Simulation summary

amorphous In-Ga-Zn oxide (In:Ga:Zn = 1:1:4), Zn atom (bonded to 4 O; 1.72 Å from the defect) at an O vacancy (charge 0; the missing O was bonded to 2 Ga and 1 Zn; nearest metals Ga at 1.4 Å, Ga at 1.6 Å, Zn at 1.7 Å, Ga at 3.1 Å and Ga at 3.5 Å); LAK on r²SCAN geometries (remark: such values missed their lab check; a learned potential made the glass); ⁶⁷Zn C_Q: 14.1 MHz
amorphous indium zinc oxide with an atomic In:Zn ratio of 1:1, Zn atom (bonded to 4 O; 3.37 Å from the defect) at an O vacancy holding one H (charge +1; as H on metal; the missing O was bonded to 3 In and 1 Zn; nearest metals Zn at 1.9 Å, In at 2.2 Å, In at 2.6 Å, In at 2.7 Å and Zn at 2.7 Å); r2SCAN (remark: such values missed their lab check; a learned potential made the glass); ⁶⁷Zn C_Q: -28.1 MHz; asymmetry parameter of the nuclear quadrupole interaction: 0.85
InGaZnO4 in a low-density amorphous state at 5.24 g/cm³, Zn atom (bonded to 4 O; 2.35 Å from the defect) at interstitial H (charge +1; as a hydroxyl; nearest metals Zn at 2.4 Å, Zn at 2.4 Å, In at 2.7 Å, In at 2.7 Å and In at 2.7 Å); LAK on r²SCAN geometries (remark: such values missed their lab check; a learned potential made the glass); ⁶⁷Zn C_Q: 21.7 MHz
non-crystalline In–Ga–Zn oxide with [In]:[Ga]:[Zn] = 2:1:1, Zn atom (bonded to 3 O; to 4 O without the defect; 1.79 Å from the defect) at an O vacancy (charge 0; the missing O was bonded to 3 In and 1 Zn; nearest metals Zn at 1.8 Å, In at 1.9 Å, In at 2.1 Å, In at 2.2 Å and In at 3.6 Å); HSE06 on r²SCAN geometries (remark: such values missed their lab check; a learned potential made the glass; includes a lasting rearrangement of the glass); ⁶⁷Zn C_Q: -19.1 MHz
amorphous gallium zinc oxide with an atomic Ga:Zn ratio of 1:2, Zn atom (with a share of the trapped electrons; neighbours O at 1.94 and 2.09 Å; nearest metal Zn at 2.36 Å; 2.7 Å from the defect) at interstitial H (charge -1; as a hydroxyl; nearest metals Zn at 2.4 Å, Ga at 2.4 Å, Zn at 2.4 Å, Zn at 2.7 Å and Zn at 2.7 Å); LAK on r²SCAN geometries (remark: such values missed their lab check; a learned potential made the glass; metals trap two of the electrons, and in HSE06 such forms are almost never as stable as charge +1; the sign means little, as η is near 1); ⁶⁷Zn C_Q: 41.3 MHz; asymmetry parameter of the nuclear quadrupole interaction: 0.87
non-crystalline In–Ga–Zn oxide with [In]:[Ga]:[Zn] = 1:3:6, Zn atom (bonded to 5 O at 1.95 to 2.36 Å), defect-free, melt-quenched sample 2; r2SCAN (remark: such values missed their lab check; a learned potential made the glass); ⁶⁷Zn C_Q: 18.4 MHz; asymmetry parameter of the nuclear quadrupole interaction: 0.84
amorphous indium zinc oxide with an atomic In:Zn ratio of 1:5, Zn atom (neighbours O at 1.89, 2.02 and 2.07 Å; H at 1.58 Å; nearest metal Zn at 2.86 Å; 1.58 Å from the defect) at interstitial H (charge -1; as H on metal; nearest metals Zn at 1.6 Å, Zn at 1.9 Å, Zn at 2.4 Å, Zn at 2.4 Å and Zn at 2.9 Å); r2SCAN (remark: such values missed their lab check; a learned potential made the glass; usually not the lowest form at this charge); ⁶⁷Zn C_Q: -20.3 MHz; asymmetry parameter of the nuclear quadrupole interaction: 0.80
non-crystalline In–Ga–Zn oxide with [In]:[Ga]:[Zn] = 4:2:3, Zn atom (bonded to 4 O; 3.67 Å from the defect) at an O vacancy holding two H (charge +2; as one H on metal and a hydroxyl; the missing O was bonded to 3 In; nearest metals In at 2.0 Å, In at 2.2 Å, In at 2.2 Å, Ga at 3.0 Å and Zn at 3.1 Å); r2SCAN (remark: such values missed their lab check; a learned potential made the glass); ⁶⁷Zn C_Q: -31.0 MHz; asymmetry parameter of the nuclear quadrupole interaction: 0.66
non-crystalline In–Ga–Zn oxide with [In]:[Ga]:[Zn] = 5:1:3, Zn atom (bonded to 4 O; 3.58 Å from the defect) at an O vacancy (charge 0; the missing O was bonded to 2 In, 1 Ga and 1 Zn; nearest metals Ga at 1.8 Å, In at 2.1 Å, In at 2.1 Å, Zn at 2.5 Å and Ga at 3.5 Å); LAK on r²SCAN geometries (remark: such values missed their lab check; a learned potential made the glass); ⁶⁷Zn C_Q: -25.4 MHz
non-crystalline In–Ga–Zn oxide with [In]:[Ga]:[Zn] = 5:1:6, Zn atom (bonded to 5 O at 2.01 to 2.19 Å), defect-free, melt-quenched sample 2; HSE06 on r²SCAN geometries (remark: such values missed their lab check; a learned potential made the glass); ⁶⁷Zn C_Q: 10.4 MHz
amorphous In-Ga-Zn oxide (In:Ga:Zn = 3:1:2), Zn atom (bonded to 4 O; 2.79 Å from the defect) at interstitial H (charge -1; as a hydroxyl; nearest metals In at 2.4 Å, In at 2.5 Å, Ga at 2.6 Å, Zn at 2.7 Å and Zn at 2.8 Å); HSE06 on r²SCAN geometries (remark: such values missed their lab check; a learned potential made the glass; metals trap two of the electrons, and in HSE06 such forms are almost never as stable as charge +1); ⁶⁷Zn C_Q: -22.4 MHz
amorphous In-Ga-Zn oxide (In:Ga:Zn = 1:1:2), Zn atom (bonded to 4 O; 3.28 Å from the defect) at an O vacancy (charge 0; the missing O was bonded to 2 In and 2 Zn; nearest metals Zn at 1.7 Å, In at 2.2 Å, In at 2.6 Å, Zn at 3.0 Å and Ga at 3.1 Å); r2SCAN (remark: such values missed their lab check; a learned potential made the glass); ⁶⁷Zn C_Q: -14.0 MHz; asymmetry parameter of the nuclear quadrupole interaction: 0.87
amorphous gallium zinc oxide with an atomic Ga:Zn ratio of 5:1, Zn atom (bonded to 4 O; to 5 O without the defect; 2.31 Å from the defect) at an O vacancy holding one H (charge +1; as H on metal; the missing O was bonded to 2 Ga and 2 Zn; nearest metals Ga at 1.9 Å, Zn at 2.0 Å, Zn at 2.3 Å, Ga at 2.4 Å and Ga at 3.2 Å); r2SCAN (remark: such values missed their lab check; a learned potential made the glass); ⁶⁷Zn C_Q: 13.7 MHz; asymmetry parameter of the nuclear quadrupole interaction: 0.87
amorphous In-Ga-Zn oxide (In:Ga:Zn = 1:3:2), Zn atom (bonded to 4 O; 3.87 Å from the defect) at an O vacancy (charge +2; the missing O was bonded to 1 Ga and 2 Zn; nearest metals Zn at 2.4 Å, Zn at 2.6 Å, Ga at 2.8 Å, Ga at 3.4 Å and Ga at 3.4 Å); HSE06 on r²SCAN geometries (remark: such values missed their lab check; a learned potential made the glass); ⁶⁷Zn C_Q: 15.1 MHz
amorphous indium zinc oxide with an atomic In:Zn ratio of 1:3, Zn atom (bonded to 3 O and 2 H; to 4 O without the defect; 1.70 Å from the defect) at an O vacancy holding two H (charge 0; as two H on metals; the missing O was bonded to 1 In and 3 Zn; nearest metals Zn at 1.9 Å, Zn at 2.1 Å, Zn at 2.2 Å, In at 2.3 Å and Zn at 3.0 Å); r2SCAN (remark: such values missed their lab check; a learned potential made the glass); ⁶⁷Zn C_Q: -18.1 MHz; asymmetry parameter of the nuclear quadrupole interaction: 0.87
non-crystalline In–Ga–Zn oxide with [In]:[Ga]:[Zn] = 10:1:1, Zn atom (bonded to 5 O; 2.29 Å from the defect) at interstitial H (charge -1; as a hydroxyl; nearest metals Zn at 2.3 Å, Ga at 2.4 Å, In at 2.6 Å, In at 2.6 Å and In at 2.9 Å); LAK on r²SCAN geometries (remark: such values missed their lab check; a learned potential made the glass; it may ionize in a larger cell; metals trap two of the electrons, and in HSE06 such forms are almost never as stable as charge +1; includes a lasting rearrangement of the glass); ⁶⁷Zn C_Q: -28.7 MHz